First-principles data

## the aqueous cleavage of the Si-N bond of SiF3-N(SiH3)2 (a cluster model of silicon nitride) by NH2O⁻, 3 further explicit waters, etchant at 1 mol/L, associative path
ωB97M-V/SMD//B3LYP-D4 results
remark: this method missed its lab check; ωB97M-V's Si-N barriers are far below those from measured etch rates
gas-phase electronic contribution to the activation free energy at 25 °C: 130.2 kJ/mol
continuum solvation term of the activation Gibbs energy ΔG‡ at 25 °C: -84.0 kJ/mol
ΔZPE term of the free-energy barrier ΔG‡ at 25 °C: -2.2 kJ/mol
thermal enthalpy component of the free energy barrier at 25 °C: 0.5 kJ/mol
−TΔ‡S (25 °C): -1.7 kJ/mol

## aqueous Si-O bond scission in Si(NH2)(OH)2-OSiH3, a silicon oxynitride cluster, by 2 HF, 3 further explicit waters, etchant at 1 mol/L, its parts already together, associative path
ωB97M-V/SMD//B3LYP-D4 results
remark: this method missed its lab check; probably overstates the barrier, as another protonated group would leave first
gas-phase electronic contribution to the activation free energy at 25 °C: 83.1 kJ/mol
continuum solvation term of the activation Gibbs energy ΔG‡ at 25 °C: -32.9 kJ/mol
ΔZPE term of the free-energy barrier ΔG‡ at 25 °C: -8.8 kJ/mol
thermal enthalpy component of the free energy barrier at 25 °C: 0.7 kJ/mol
−TΔ‡S (25 °C): -1.1 kJ/mol